Calculated properties

tetragonal FeAl₃ (iron trialuminide) (P4₂/mnm), positive charge carriers (holes) by HSE06+SOC => S (600 K, doping 1e+18 cm⁻³) 540 μV/K, S (600 K, doping 1e+19 cm⁻³) 367 μV/K, S (600 K, doping 1e+20 cm⁻³) 181 μV/K, S (600 K, doping 1e+21 cm⁻³) 58 μV/K
bowieite (dirhodium trisulfide), positive charge carriers (holes) by r²SCAN+SOC (remark: The undoped crystal's own electrons and holes change the coefficient by 10 μV/K or more up to 10¹⁹ per cm³ at 600 K and up to 10²⁰ at 900 K, and the second set's often at heavier doping and lower temperature too. Those values hang on the gap, and on giving electrons and holes the same relaxation time. r2SCAN usually makes a gap too narrow. HSE06 gives these bands a gap of 1.15 eV) => S (600 K, doping 1e+18 cm⁻³) 192 μV/K, S (600 K, doping 1e+19 cm⁻³) 371 μV/K, S (600 K, doping 1e+20 cm⁻³) 219 μV/K, S (600 K, doping 1e+21 cm⁻³) 126 μV/K
hexagonal SrHfSi₃O₉ (P-6c2), n-type conduction by r²SCAN+SOC => S (600 K, doping 1e+18 cm⁻³) -498 μV/K, S (600 K, doping 1e+19 cm⁻³) -302 μV/K, S (600 K, doping 1e+20 cm⁻³) -128 μV/K
monoclinic NaBN₂H₆ (sodium hydrazinidoborane) (P2₁/c), n-type conduction by HSE06+SOC => S (600 K, doping 1e+18 cm⁻³) -684 μV/K, S (600 K, doping 1e+19 cm⁻³) -486 μV/K, S (600 K, doping 1e+20 cm⁻³) -290 μV/K, S (600 K, doping 1e+21 cm⁻³) -113 μV/K